Computed values

| crystal | symmetry | system | theory | result | observed |
|---|---|---|---|---|---|
| In3Sn | P4/mmm | - | HSE | N(E) within ~0.4 eV of E_F 0.445 states/eV per atom | - |
| La2Pt4GeSi3 | P-4m2 | N_i[0] defect, supercell of 30 atoms | r²SCAN | N(E) within ~0.4 eV of E_F 0.386 states/eV per atom | - |
| TiPt3Ag2 | P2/m | - | rev-vdW-DF2 | N(E) within ~0.4 eV of E_F 0.455 states/eV per atom | - |
| FeNiSnO4 | Imma | - | GGA-PBEsol | N(E) within ~0.4 eV of E_F 0.602 states/eV per atom; spin polarization near the Fermi level -37.26 %; maximum spin magnetic moment on a single atom 3.271 μ_B | - |
| Cr3Si-type Mo3Al | - | - | GGA-PBEsol | N(E) within ~0.4 eV of E_F 0.435 states/eV per atom | - |
| Hf8C3N4 | C2/m | Sn_Hf defect (next to 1 C and 4 N), sublattice concentration 1/16 | GGA-PBEsol | N(E) within ~0.4 eV of E_F 0.275 states/eV per atom | - |
| CsCl-type CoFe | - | - | GGA-PBEsol | N(E) within ~0.4 eV of E_F 0.869 states/eV per atom; spin polarization near the Fermi level -64.77 %; maximum spin magnetic moment on a single atom 2.736 μ_B | ordered moment = 3 μB (B2, for Fe, ordered alloy, approximate value, polarised neutron diffraction) |
| HfTa2WSi2 | Fmm2 | Si_Ta[0] defect, supercell of 36 atoms | HSE | N(E) within ~0.4 eV of E_F 0.434 states/eV per atom | - |
| KRbCo4Se4 | Cmmm | - | AM05 | N(E) within ~0.4 eV of E_F 0.868 states/eV per atom; spin polarization near the Fermi level 22.10 %; maximum spin magnetic moment on a single atom 0.771 μ_B | - |
| Hf6NO | R-3 | v_N[0] defect, supercell of 32 atoms | OFR2 | N(E) within ~0.4 eV of E_F 0.515 states/eV per atom | - |
| La2Ir2Ni | C2/m | Ag_Ir defect, sublattice concentration 1/12 | HSE | N(E) within ~0.4 eV of E_F 0.459 states/eV per atom | - |
| Co3Zn2Ge2 | R-3m | - | MS-PBEl | N(E) within ~0.4 eV of E_F 0.616 states/eV per atom | - |
| TiPd4Au3 | C2/m | In_Au defect (next to 4 Au and 8 Pd), sublattice concentration 1/12 | HSE | N(E) within ~0.4 eV of E_F 0.370 states/eV per atom | - |
| Ge2SbSe3 | P21/m | - | r2SCAN+SOC | N(E) within ~0.4 eV of E_F 0.200 states/eV per atom | - |
| Pt3Al | I4/mcm | - | SCAN | N(E) within ~0.4 eV of E_F 0.452 states/eV per atom | - |
| NiAs-type titanium(II) selenide | - | Nb_Ti defect, sublattice concentration 1/18 | r2SCAN+rVV10 | N(E) within ~0.4 eV of E_F 0.638 states/eV per atom | - |